Simulation summary

Within r²SCAN, Sc5VRu6 intermetallic (No. 65) is found to have a bare Drude plasma energy of 5.72 eV, a lowest bare plasma energy over all polarisations of 5.60 eV, a lowest bulk plasmon energy of 11.17 eV, a solar absorptivity of the opaque material of 41 %, a light transmittance τv of a 10 nm layer of 19 % and a width of the hyperbolic frequency range of 0.00 eV.
Zr3Zn2Al intermetallic (No. 123) was studied in r²SCAN, where its bare Drude plasma energy equals 3.66 eV, its lowest bare plasma energy over all polarisations equals 2.94 eV, its lowest bulk plasmon energy equals 15.69 eV, its −ε1/ε2 at 633 nm equals 0.02, its solar absorptivity of the opaque material equals 43 % and its light transmittance τv of a 10 nm layer equals 26 %.
MgAg6In5 intermetallic (No. 12) was studied in r²SCAN, where its bare Drude plasma energy equals 7.40 eV, its lowest bare plasma energy over all polarisations equals 6.48 eV, its lowest bulk plasmon energy equals 9.20 eV, its −ε1/ε2 at 633 nm equals 1.6, its solar absorptivity of the opaque material equals 16 % and its light transmittance τv of a 10 nm layer equals 24 %.
Within r²SCAN, Ba2AuSn intermetallic (No. 11) is found to have a bare Drude plasma energy of 2.13 eV, a lowest bare plasma energy over all polarisations of 1.46 eV, a lowest bulk plasmon energy of 9.36 eV, a solar absorptivity of the opaque material of 56 %, a light transmittance τv of a 10 nm layer of 39 % and a width of the hyperbolic frequency range of 0.06 eV.
1212-type TlSr2CaCu2O7 was studied in r²SCAN, where its bare Drude plasma energy equals 2.51 eV, its lowest bare plasma energy over all polarisations equals 0.52 eV, its solar absorptivity of the opaque material equals 70 %, its light transmittance τv of a 10 nm layer equals 78 %, its width of the hyperbolic frequency range equals 0.05 eV and its interband ε2 averaged over 800–2500 nm equals 6.4.
Within r²SCAN, BaNiIn intermetallic (No. 12) is found to have a bare Drude plasma energy of 3.08 eV, a lowest bare plasma energy over all polarisations of 1.81 eV, a lowest bulk plasmon energy of 9.58 eV, a −ε1/ε2 at 633 nm of 0.26, a solar absorptivity of the opaque material of 44 % and a light transmittance τv of a 10 nm layer of 38 %.
ZrPdZn intermetallic (No. 194) was studied in r²SCAN, where its bare Drude plasma energy equals 4.97 eV, its lowest bare plasma energy over all polarisations equals 4.45 eV, its lowest bulk plasmon energy equals 13.27 eV, its −ε1/ε2 at 633 nm equals 0.06, its solar absorptivity of the opaque material equals 39 % and its light transmittance τv of a 10 nm layer equals 18 %.
the titanium bismuth antimonide TiBiSb (No. 69) was studied in r²SCAN, where its bare Drude plasma energy equals 1.91 eV, its lowest bare plasma energy over all polarisations equals 1.73 eV, its lowest bulk plasmon energy equals 16.96 eV, its solar absorptivity of the opaque material equals 42 %, its light transmittance τv of a 10 nm layer equals 14 % and its width of the hyperbolic frequency range equals 0.00 eV.